Simulation summary

At the r2SCAN meta-GGA level, Au4Sr2Ge3As [P-4m2] shows a formation energy of -0.52 eV per atom.

At the r2SCAN meta-GGA level, the Ca-Mg-Cu compound CaMg2Cu [P4/nmm] shows a formation energy of -0.06 eV per atom.